Calculated properties

With DFT (PBEsol), we obtain for Li$_5$Cu$_9$S$_9$ (R3m) a volume of 16 Å³ per atom.